Computed values

Mg3CdTeSe3 (space group Cm)
functional: r2SCAN+rVV10
volume: 28.2 Å³/atom

Cr$_{3}$CoCl$_{12}$ (space group C2/m, monoclinic)
functional: r2SCAN+U+rVV10
barrier height for layer gliding: 0.99 meV/Å^2

AuAgRaGeS$_{4}$ (space group P2$_{1}$2$_{1}$2, orthorhombic)
functional: DFT (r2SCAN)
density ρ: 5.99 g/cc
energy above the lowest-energy combination of other phases: -12 meV atom⁻¹
cohesive energy (E$_{coh}$): 3.81 eV/atom

ZnBeFe$_{14}$ (space group P4/mmm, tetragonal)
functional: DFT (r2SCAN)
volume: 11.6 Å³/atom

Ti$_{36}$GaO$_{18}$ (space group P3m1, trigonal)
functional: DFT (LDA)
G: 107 GPa
elastic modulus (E): 273 GPa

ZrGa$_{3}$LaCa$_{2}$Si$_{2}$O$_{14}$ (space group C2, monoclinic), temperature: 300
functional: PET-MAD, anharmonic (SCPH), static frequency at 300 K, on a structure that the potential relaxed and DFT didn't
static ω(Γ) of the lowest optical branch at room temperature (SCPH, MLIP): 63 cm⁻¹

Hg$_{2}$Be$_{8}$Po$_{7}$Te$_{3}$ (space group P1, triclinic)
functional: DFT (r2SCAN)
ΔH$_{f}$: -0.18 eV/atom

FeCoGaGe (space group F-43m)
functional: DFT (r2SCAN)
volume: 11.9 Å³/atom

(103)-oriented BePdNi surface (space group P4/nmm, tetragonal)
functional: r2SCAN+rVV10
work function: 5.06 eV

InLaSe$_{2}$ (space group R-3m, rhombohedral)
functional: r2SCAN+rVV10
total magnetic moment per atom: 0.00 Bohr magnetons per atom

RbZn4SbTe3O16 (space group P2/m)
functional: DFT-PBEsol
calculated band gap: 0.75 eV

AlMoB MAB phase, neutral Al vacancy defect (v$_\text{Al}$)
functional: r2SCAN with the RPA's correction
RPA-corrected aluminum vacancy formation energy: 1.18 eV

Pd$_{4}$Zr$_{3}$P$_{3}$ (space group Pnma, orthorhombic)
functional: DFT (r2SCAN)
total magnetic moment per atom: 0.00 Bohr magnetons per atom

(101)-oriented Sn$_{5}$Ca$_{2}$Te$_{8}$ surface (space group P4/mmm, tetragonal)
functional: DFT (r2SCAN)
remark: perhaps lowered by a distortion
γ$_{surf}$: 0.22 J/m^2

(001)-oriented Zn$_{4}$Pt$_{3}$Ni surface (space group P2/m, monoclinic)
functional: RPBE
E$_{ads}$(C) from RPBE: 3.69 eV
CH$_{3}$ adsorption energy (RPBE): 0.96 eV
DFT-RPBE adsorption energy of atomic carbon minus that of CH$_{3}$: 2.73 eV

(001)-oriented Hf$_{4}$NiTe$_{3}$ surface (space group P4/nmm, tetragonal), non-spin-polarized
functional: r2SCAN+rVV10
γ$_{surf}$: 0.24 J/m^2

tricalcium divanadate (space group C2/m, monoclinic)
functional: DFT (r2SCAN)
density ρ: 3.46 g/cc
energy above the lowest-energy combination of other phases: 17 meV atom⁻¹
cohesive energy (E$_{coh}$): 6.02 eV/atom
expt.: Ca3V2O8 (II, trigonal, R3c): density = 3.177 g/cm³ (X-ray)

β-bismuth orthotantalate
functional: hybrid DFT (HSE06)
total magnetic moment per atom: 0.00 Bohr magnetons per atom

HfIn$_{4}$Se$_{2}$S$_{6}$ (space group R3m, rhombohedral)
functional: hybrid DFT (HSE06)
calculated direct band gap: 1.75 eV

ReGe$_{2}$ (space group C2/m, monoclinic)
functional: DFT (r2SCAN)
ΔH$_{f}$: 0.03 eV/atom
expt.: ReGe2 (phase not stated): formation enthalpy = -8.37 kJ/mol (vapor-tension measurements)

CuY$_{4}$Te$_{3}$ (space group Pm-3m, cubic)
functional: r2SCAN+rVV10
density ρ: 5.98 g/cc
energy above the lowest-energy combination of other phases: 144 meV atom⁻¹
cohesive energy (E$_{coh}$): 4.75 eV/atom
N(E$_{F}$): 0.60 per eV per atom

LiMg14InSe2S14 (space group P4/mmm)
functional: hybrid DFT (HSE06)
density ρ: 3.07 g/cc

AlScTh (space group P4mm, tetragonal)
functional: DFT (r2SCAN)
density ρ: 7.00 g/cc
energy above the lowest-energy combination of other phases: 73 meV atom⁻¹
cohesive energy (E$_{coh}$): 4.77 eV/atom
N(E$_{F}$): 0.89 per eV per atom

Ir$_{2}$YO$_{6}$ (space group P-31m, trigonal)
functional: a learned potential, on a structure that the potential relaxed and DFT didn't
equilibrium volume V$_{0}$ from ML force field relaxation only (no DFT relaxation): 12.29 Å³/atom
MLIP formation energy (MLIP-relaxed structure, no DFT relaxation): -1.619 eV/atom
MLIP energy above competing phases (MLIP-relaxed structure, no DFT relaxation): 110 meV atom⁻¹